Computed values

Compound; System; Theory; Remark; NQCC C_Q for ¹⁷O [MHz]
a-InGaZnO4 model prepared by cooling at 3 K/ps; "O atom (bonded to 3 In and 1 Zn; 2.98 Å from the defect) at an O vacancy holding one H (charge -1; as H on metal; the missing O was bonded to 3 In; nearest metals In at 1.9 Å, In at 1.9 Å, In at 2.0 Å, Zn at 2.9 Å and Ga at 3.5 Å)"; LAK on r2SCAN geometries; "such values missed their lab check; a learned potential made the glass; metals trap two of the electrons, and in HSE06 such forms are almost never as stable as charge +1; includes a lasting rearrangement of the glass"; -3.18